Simulation summary

With HSE06 hybrid DFT, we obtain for a Ge dangling bond (backed by two Si and one Ge) with N in place of the Ge near the interface of SiO2 on relaxed Si0.5Ge0.5(001) (in the Si0.5Ge0.5, 0.9 Å away from interface 1) (remark: one site in one model) a spin-only total magnetic moment of the supercell, charge state 0 of 0.00 μB, a nearest-neighbor distance of the N atom, to Si, charge state 0 of 1.765 Å and a q_IAO(N), charge state 0 of -0.97 e. With HSE06 hybrid DFT, we obtain for H_i near the SiO2/Si0.75Ge0.25(110) interface, Si0.75Ge0.25 strained to Si (Si0.75Ge0.25, 2.2 Å from interface 1, bonding to Si: 2 at charge +1, 1 at charge -1) (remark: one site in one model) a spin-only total magnetic moment of the supercell, charge state +1 of 0.00 μB, a nearest-neighbor distance of the H atom, to Si, charge state +1 of 1.632 Å and a q_IAO(H), charge state +1 of -0.16 e. With HSE06-D3(BJ) on r²SCAN+rVV10 geometries, we obtain for one Se atom on free-standing graphene with a Stone-Wales defect (where it lands) (remark: bonds of the sheet break open; new bonds form within the sheet; the atom heals the defect) a M_tot (spin) of 2 μB. Calculations on near-interface H interstitial in HfO2/Si(001) (0.1 Å into the amorphous HfO2 from interface 2, the lower (001) face of Si against HfO2, bonded to 1 O at charge +1, bonded to 1 H at charge -1) with HSE06 hybrid DFT (remark: one site in one model; its rebonding leaves an atom further out short of a bond) yield a spin-only total magnetic moment of the supercell, charge state 0 of 1 μB, a nearest-neighbor distance of the H atom, to Si, charge state 0 of 1.488 Å, a q_IAO(H), charge state 0 of -0.07 e and a maximum Hirshfeld spin moment on a single atom (Si), charge state 0 of 0.48 μB. With HSE06 hybrid DFT, we obtain for an O vacancy with added 2 H near the interface of SiO2 on Si(001) (model 2) (0.2 Å into the a-SiO2 from interface 1) (remark: one site in one model) a spin-only total magnetic moment of the supercell, charge state 0 of 0.00 μB. Calculations on an O vacancy near the interface of GeO2 on Ge(111) (1.4 Å into the amorphous GeO2 from interface 1, at a site bonded to 2 Ge) with HSE06 hybrid DFT (remark: one site in one model) yield a spin-only total magnetic moment of the supercell, charge state +1 of 1 μB, a smallest Ge-Ge interatomic distance across the vacant site (charge state +1) of 4.24 Å and a maximum Hirshfeld spin moment on a single atom (Ge), charge state +1 of 0.55 μB. Calculations on a V_O–H pair near the orthorhombic Hf0.5Zr0.5O2(100)/amorphous Al2O3 heterointerface (0.0 Å into the a-Al2O3 from interface 1) with HSE06 hybrid DFT (remark: one site in one model; the passivant doesn't stay bonded at the defect; its depth differs with its charge) yield a spin-only total magnetic moment of the supercell, charge state +2 of 1 μB, a nearest-neighbor distance of the H atom, to O, charge state +2 of 0.984 Å, a q_IAO(H), charge state +2 of 0.40 e and a maximum Hirshfeld spin moment on a single atom (Hf), charge state +2 of 0.40 μB. With HSE06 hybrid DFT, we obtain for an N vacancy with 2 H atoms added near the interface between Al2O3 and GaN(0001) (0.9 Å deep in GaN, interface 2, N-face (000-1) GaN/Al2O3) (remark: one site in one model; the passivant doesn't stay bonded at the defect; the defect moves or rebonds away from this site) a spin-only total magnetic moment of the supercell, charge state +4 of 1 μB and a maximum Hirshfeld spin moment on a single atom (Al), charge state +4 of 0.40 μB. With HSE06+D3(BJ), we obtain for an O dangling bond (backed by one Al and one H) with F in place of the O near the interface of amorphous Al2O3 on monolayer WSe2 (0.8 Å into the a-Al2O3 from interface 2) (remark: one site in one model; its depth differs with its charge) a spin-only total magnetic moment of the supercell, charge state 0 of 0.00 μB, a nearest-neighbor distance of the F atom, to Al, charge state 0 of 1.847 Å and a q_IAO(F), charge state 0 of -0.50 e. With HSE06 hybrid DFT, we obtain for C on Si's site near the interface of nitrided SiO2 on 4H-SiC(11-20) (0.9 Å into the 4H-SiC from interface 1, at a site bonded to 1 C + 2 N + 1 O) (remark: one site in one model) a spin-only total magnetic moment of the supercell, charge state -1 of 1 μB, a nearest-neighbor distance of the C atom, to O, charge state -1 of 1.385 Å, a q_IAO(C), charge state -1 of 0.27 e and a maximum Hirshfeld spin moment on a single atom (C), charge state -1 of 0.53 μB. Calculations on the Ge_2O≡Ge• dangling bond with added SH, near the HfO2/Ge(001) interface (0.3 Å deep in Ge, interface 2, bottom Ge(001)/HfO2 interface) with HSE06 hybrid DFT (remark: one site in one model) yield a spin-only total magnetic moment of the supercell, charge state 0 of 0.00 μB. With HSE06 hybrid DFT, we obtain for an O vacancy near the interface of ZrO2/SiO2 on the (001) surface of Si (within amorphous SiO2, 0.4 Å from interface 3 (second SiO2/ZrO2 boundary), site bound to 1 Si + 2 Zr) (remark: one site in one model) a spin-only total magnetic moment of the supercell, charge state 0 of 0.00 μB and a shortest Si-Zr distance across the vacancy in charge state 0 of 2.95 Å. Calculations on interstitial H near the interface of Hf0.5Zr0.5O2/SiO2 on Si(001) (0.7 Å into the amorphous SiO2 from interface 2, the first interface of SiO2 with Hf0.5Zr0.5O2, bonded to 1 O at charge +1, bonded to 1 Hf at charge -1) with HSE06 hybrid DFT (remark: one site in one model; the H stays a proton, with its electrons on the stack's own atoms) yield a spin-only total magnetic moment of the supercell, charge state 0 of 1 μB, a nearest-neighbor distance of the H atom, to O, charge state 0 of 0.995 Å, a q_IAO(H), charge state 0 of 0.34 e and a maximum Hirshfeld spin moment on a single atom (Si), charge state 0 of 0.47 μB. With HSE06 hybrid DFT, we obtain for substitutional gallium (Ga_Hf) near the interface in an amorphous HfO2-on-InGaZn4O7 stack, both layers amorphous (within a-HfO2, 1.2 Å beyond interface 2, first shell of 6 O) (remark: one site in one model) a spin-only total magnetic moment of the supercell, charge state +1 of 0.00 μB, a nearest-neighbor distance of the Ga atom, to O, charge state +1 of 1.842 Å and a q_IAO(Ga), charge state +1 of 0.99 e. With HSE06 hybrid DFT, we obtain for an As vacancy near the interface of pseudomorphic In0.5Al0.5As on In0.5Ga0.5As(001) (8.1 Å into the In0.5Al0.5As from interface 2, at a site bonded to 2 Al + 2 In) (remark: one site in one model) a spin-only total magnetic moment of the supercell, charge state -1 of 0.00 μB and a shortest Al-In distance across the vacancy in charge state -1 of 2.93 Å. With HSE06 hybrid DFT, we obtain for an adatom of Zr on free-standing monolayer ZrNCl (β) (remark: the same atoms are lower as another defect; such sites, shapes and spins missed their lab check) a net magnetic moment from spin at q = +2 of 2 μB and a net magnetic moment from spin at q = +1 of 1 μB. Calculations on O interstitial near the amorphous HfO2/amorphous Al2O3 interface (inside the amorphous HfO2 film, 1.8 Å off interface 1, +2 state bonded to 2 aluminum and 1 oxygen, -2 state bonded to 4 aluminum) with HSE06 hybrid DFT (remark: one site in one model; the defect moves or rebonds away from this site) yield a spin-only total magnetic moment of the supercell, charge state 0 of 0.00 μB, a nearest-neighbor distance of the O atom, to Al, charge state 0 of 1.770 Å and a q_IAO(O), charge state 0 of -0.85 e. Calculations on one O atom on free-standing graphene with a six-atom hole (one ring) whose 6 rim atoms are replaced by O (TS geometry for crossing the membrane) with r²SCAN+rVV10 (remark: the top is that of leaving the landing site, not of the opening itself; changing places with one of the sheet's atoms may be far easier) yield a M_tot (spin) of 2 μB. With HSE06 hybrid DFT, we obtain for Ga on Hf's site near the interface of amorphous HfO2 on amorphous In3GaZn2O8 (5.8 Å into the amorphous HfO2 from interface 1, at a site bonded to 6 O) (remark: one site in one model) a spin-only total magnetic moment of the supercell, charge state -1 of 0.00 μB, a nearest-neighbor distance of the Ga atom, to O, charge state -1 of 1.846 Å and a q_IAO(Ga), charge state -1 of 1.04 e. Calculations on a Ge dangling bond (backed by two Ge and one Si) with added OH near the interface of SiO2 on relaxed Si0.25Ge0.75(001) (in the Si0.25Ge0.75, 0.5 Å away from interface 2) with HSE06 hybrid DFT (remark: one site in one model; the passivant doesn't stay bonded at the defect; the defect moves or rebonds away from this site; its rebonding leaves an atom further out short of a bond) yield a spin-only total magnetic moment of the supercell, charge state -2 of 0.00 μB. With HSE06 hybrid DFT, we obtain for the oxygen interstitial (O_i) in the vicinity of the bixbyite In2O3(001)–amorphous Al2O3 interface (0.0 Å into the amorphous Al2O3 from interface 2, bonded to 1 Al + 1 In + 1 O at charge +2, bonded to 4 In at charge -2) (remark: one site in one model) a spin-only total magnetic moment of the supercell, charge state 0 of 0.00 μB, a length of the shortest bond formed by the O atom, with O, in the 0 charge state of 1.436 Å and a q_IAO(O), charge state 0 of -0.43 e. Calculations on interstitial H near the interface of HfO2/SiO2 on Si(001) (model 2) (0.6 Å into the Si from interface 4, the lower (001) face of Si against SiO2, bonded to 1 O at charge +1, bonded to 1 Hf + 1 Si at charge -1) with HSE06 hybrid DFT (remark: one site in one model; its depth differs with its charge) yield a spin-only total magnetic moment of the supercell, charge state +1 of 0.00 μB, a nearest-neighbor distance of the H atom, to O, charge state +1 of 0.969 Å and a q_IAO(H), charge state +1 of 0.43 e. With HSE06 hybrid DFT, we obtain for In-vacancy defect near the interface between Al2O3 and In0.5Ga0.5As(110) (d = 7.0 Å from interface 2 into In0.5Ga0.5As, bottom (110) face of In0.5Ga0.5As facing Al2O3, 4-fold As coordination) (remark: one site in one model) a spin-only total magnetic moment of the supercell, charge state -1 of 0.00 μB and a smallest As-As interatomic distance across the vacant site (charge state -1) of 3.47 Å. With HSE06 hybrid DFT, we obtain for an O vacancy with added 2 H near the interface of monoclinic HfO2(001) on amorphous SiO2 (0.7 Å into the monoclinic HfO2 from interface 1) (remark: one site in one model; the passivant doesn't stay bonded at the defect; its depth differs with its charge) a spin-only total magnetic moment of the supercell, charge state +3 of 1 μB and a maximum Hirshfeld spin moment on a single atom (Hf), charge state +3 of 0.37 μB. Calculations on a Ga vacancy near the interface of an Al2SiO5 layer on a GaN(0001) substrate (1.5 Å into the GaN from interface 2 (N-face (000-1) GaN against Al2SiO5), site bonded to 4 N) with HSE06 hybrid DFT (remark: one site in one model) yield a spin-only total magnetic moment of the supercell, charge state -3 of 0.00 μB and a smallest N-N interatomic distance across the vacant site (charge state -3) of 3.33 Å. With HSE06 hybrid DFT, we obtain for substitutional zinc (Zn_Hf) near the interface in an amorphous HfO2-on-InGaZnO4 stack, both layers amorphous (within a-HfO2, 0.5 Å beyond interface 2, first shell of 8 O) (remark: one site in one model) a spin-only total magnetic moment of the supercell, charge state 0 of 0.00 μB, a nearest-neighbor distance of the Zn atom, to O, charge state 0 of 1.965 Å and a q_IAO(Zn), charge state 0 of 1.52 e. With HSE06 hybrid DFT, we obtain for interstitial H near the interface of HfO2 on GaN(0001) (5.1 Å into the GaN from interface 2, the N face, (000-1), of GaN against HfO2, bonded to 1 N at charge +1, bonded to 3 Ga at charge -1) (remark: one site in one model) a spin-only total magnetic moment of the supercell, charge state +1 of 0.00 μB, a nearest-neighbor distance of the H atom, to N, charge state +1 of 1.008 Å and a q_IAO(H), charge state +1 of 0.26 e. Calculations on a V_S–N complex near the a-HfO2/1L-WS2 interface (within 1L WS2, 1.5 Å away from interface no. 1) with HSE06+D3(BJ) (remark: one site in one model) yield a spin-only total magnetic moment of the supercell, charge state 0 of 1 μB, a nearest-neighbor distance of the N atom, to W, charge state 0 of 2.002 Å, a q_IAO(N), charge state 0 of -0.65 e and a maximum Hirshfeld spin moment on a single atom (N), charge state 0 of 0.28 μB. With HSE06 hybrid DFT, we obtain for the S_N substitutional at a three-Ga-backed N dangling-bond site near a SiO2/polar-face Al0.25Ga0.75N interface (1.1 Å deep in Al0.25Ga0.75N, interface 2, N-face (000-1) Al0.25Ga0.75N/SiO2) (remark: one site in one model) a spin-only total magnetic moment of the supercell, charge state +1 of 1 μB, a nearest-neighbor distance of the S atom, to Ga, charge state +1 of 2.244 Å, a q_IAO(S), charge state +1 of 0.00 e and a maximum Hirshfeld spin moment on a single atom (O), charge state +1 of 0.56 μB. With HSE06 hybrid DFT, we obtain for P_In near the Al2O3/In-terminated InP(001) interface (0.4 Å deep in InP, measured from interface 1 (upper cation-terminated (001) face of InP against Al2O3), 3 O + 2 P neighbours) (remark: one site in one model) a spin-only total magnetic moment of the supercell, charge state -2 of 0.00 μB, a nearest-neighbor distance of the P atom, to O, charge state -2 of 1.735 Å and a q_IAO(P), charge state -2 of 0.42 e. With r²SCAN+rVV10, we obtain for one Cl atom on freestanding graphene bearing a divacancy whose 4 pore-rim carbon atoms have been exchanged for N (TS geometry for crossing the membrane) (remark: the spin state depends on the k-mesh) a M_tot (spin) of 1 μB. Calculations on an O vacancy with added Cl near the interface of SiO2 on the polar faces of GaN (GaN(0001)/a-SiO2, Ga face, interface 1, distance 0.7 Å into a-SiO2) with HSE06 hybrid DFT (remark: one site in one model) yield a spin-only total magnetic moment of the supercell, charge state -1 of 0.00 μB, a nearest-neighbor distance of the Cl atom, to Si, charge state -1 of 2.189 Å and a q_IAO(Cl), charge state -1 of -0.10 e.